Computed values

Compound	Symmetry	Functional	Calculated widest gap near the Fermi level [eV]	Calculated gap between filled and empty levels [eV]
Ga₂In₃P₄As	I4̄m2, #119	r2SCAN+rVV10	1.052	1.052